Q: What does PBEsol give for La at the Nb position (La$_{\mathrm{Nb}}$) in cubic perovskite BaNbO$_{3}$ (1 out of 7)?
A: The substitution energy is -0.2 eV.

Q: What does PBEsol give for Bi at the S position (Bi$_{\mathrm{S}}$) in kesterite copper zinc tin sulfide (1 out of 16)?
A: The substitution energy is 2.2 eV.

Task: estimate the PBEsol result for Pt substituting for Ni in Ir4NiCuGa2 in P4/mmm (1 in 4).
Answer: substitution energy 0.7 eV

Task: estimate the PBEsol result for Au at the Ag position (Au$_{\mathrm{Ag}}$) in Ag$_{2}$CaZn$_{2}$ in I4/mmm, tetragonal (1 out of 10).
Answer: substitution energy -0.6 eV

Q: What does SOGGA give for Al at the Li position (Al$_{\mathrm{Li}}$) in Li$_{3}$Mg in Pm-3m, cubic (1 out of 24) (remark: doubtful)?
A: The substitution energy is -0.2 eV.

Task: estimate the r2SCAN result for K at the Ba position (K$_{\mathrm{Ba}}$) (14-fold site) in Al$_{3}$Ba$_{3}$Ga$_{2}$ in P6$_{3}$/mmc, hexagonal (1 out of 12).
Answer: substitution energy 1.2 eV

Q: What does MS1 give for Se at the O position (Se$_{\mathrm{O}}$) (6-fold site) in CaCd$_{2}$Cs$_{2}$O$_{4}$ in C2/m, monoclinic (1 out of 12) (remark: doubtful: it includes the strain energy of another functional's geometry)?
A: The substitution energy is 1.4 eV.

Q: What does r2SCAN+D3(BJ)-ATM give for Te substituting for S (site 2 of 8) in Ag2CdZn3Ga2S8 in P1 (1 in 16)?
A: The substitution energy is 1.2 eV.